transition-state theory on HSE06-D3(BJ)//r²SCAN+rVV10 run on clean Si(001)-2x1, reaction SiH2Cl2(g) → SiHCl2* + H* (dissociative adsorption) at neighbouring atoms of two dimers in one row (bare Si and bare Si), periodic surface cell, 2.36 nm² (remark: r2SCAN+rVV10 missed its lab check on barriers; the path was followed in a higher electronic state) finished: log10 of the rate of crossing the barrier in s⁻¹ (from the gas at 1 Torr, per free site, 400 °C) = 2.7, log10 of the rate of crossing the barrier in s⁻¹ (from the gas at 1 Torr, per free site, 600 °C) = 2.4, log10 of the rate of crossing the barrier in s⁻¹ (from the gas at 1 Torr, per free site, 800 °C) = 2.3, log10 of the rate of crossing the barrier in s⁻¹ (from the gas at 1 Torr, per free site, 1000 °C) = 2.3, log10 of the rate constant of crossing the barrier in s⁻¹ (from the adsorbed state, 400 °C) = 9.7, log10 of the rate constant of crossing the barrier in s⁻¹ (from the adsorbed state, 600 °C) = 10.2
transition-state theory on HSE06-D3(BJ)//r²SCAN+rVV10 run on α-cristobalite SiO₂(101) surface with 4.9 single silanols/nm², etch step (*O)SiF3 + SF4(g) → *OSF3 + SiF4(g) (SF4 breaking the last Si-O back bond; once the site has reacted with 2 HF), supercell cross-section 1.63 nm² (remark: r2SCAN+rVV10 missed its lab check on barriers) finished: log10 of the rate of crossing the barrier in s⁻¹ (from the gas at 1 Torr, per free site, 25 °C) = -14.0, log10 of the rate of crossing the barrier in s⁻¹ (from the gas at 1 Torr, per free site, 250 °C) = -8.6, log10 of the rate of crossing the barrier in s⁻¹ (from the gas at 1 Torr, per free site, 600 °C) = -5.5, log10 of the rate constant of crossing the barrier in s⁻¹ (from the adsorbed state, 25 °C) = -9.8, log10 of the rate constant of crossing the barrier in s⁻¹ (from the adsorbed state, 250 °C) = -1.3, log10 of the rate constant of crossing the barrier in s⁻¹ (from the adsorbed state, 600 °C) = 3.2